First-principles data

GaCrSe3 (Cmc21) by r2SCAN+rVV10 (remark: doubtful) → calculated band gap 0.75 eV
MgZnS2 (Pmc21), (010) surface, 13.5 Å film by sX-LDA → calculated band gap 3.40 eV